DFT results

Crystal, Symmetry, System, Method, Remark, Result
In4PAs2Sb, Pmm2, +1.2% biaxial strain in the (001) plane, GGA-PBEsol, -, E_strained − E_unstrained 1.782 meV atom⁻¹; avg. in-plane stress (+ = tension) 0.823 GPa
ordered PbS0.5Se0.5, "C2/m, no. 12", +2% biaxial strain in the (001) plane, PET-MAD-S 1.6 (machine-learned potential), -, E_strained − E_unstrained 6.166 meV atom⁻¹; avg. in-plane stress (+ = tension) 1.728 GPa
LaYS3, P3m1, +1% uniaxial strain along [11-20], LDA, -, E_strained − E_unstrained 0.216 meV atom⁻¹; stress along the uniaxial loading direction (positive for tension) 0.305 GPa
IrAgCuAl9, "P4mm, no. 99", +2.25% biaxial strain in the (001) plane, GGA-PBEsol, doubtful, E_strained − E_unstrained 7.961 meV atom⁻¹
BC2N, "Pmm2, no. 25", -0.75% biaxial strain in the (100) plane, GGA-PBE, -, E_strained − E_unstrained 2.263 meV atom⁻¹; avg. in-plane stress (+ = tension) -7.719 GPa
Ni2Cu3, "C2/m, no. 12", +1.2% biaxial strain in the (001) plane, GGA-PBE, -, E_strained − E_unstrained 2.093 meV atom⁻¹; avg. in-plane stress (+ = tension) 2.518 GPa
Cd3HgSe2Te2, Pmm2, -2% biaxial strain in the (001) plane, Stillinger-Weber (force field), -, E_strained − E_unstrained 5.286 meV atom⁻¹; avg. in-plane stress (+ = tension) -1.376 GPa
TiSi2O6, "C222, no. 21", +2% biaxial strain in the (001) plane, PW91, -, E_strained − E_unstrained 4.259 meV atom⁻¹; avg. in-plane stress (+ = tension) 2.227 GPa
Fe3Ni3C2, "C2, no. 5", -1.5% uniaxial strain along [001], PET-OMat-S (machine-learned potential), -, E_strained − E_unstrained 1.331 meV atom⁻¹; stress along the uniaxial loading direction (positive for tension) -2.779 GPa
cubic ferrosoferric oxide, -, "+2.4% biaxial strain in the (001) plane, other dimensions held", SevenNet-0 (machine-learned potential), not the ground state, E_strained − E_unstrained 8.921 meV atom⁻¹; avg. in-plane stress (+ = tension) 5.492 GPa
LaLuAl2O6, "I-42m, no. 121", -1% biaxial strain in the (001) plane, SevenNet-l3i5 (machine-learned potential), -, E_strained − E_unstrained 1.894 meV atom⁻¹; avg. in-plane stress (+ = tension) -2.897 GPa
W3S4Se2, -, "atomically thin sheet, +3% biaxial strain in its plane", Stillinger-Weber (force field), -, E_strained − E_unstrained 23.57 meV atom⁻¹; average in-plane stress (tensile positive) 4.022 N/m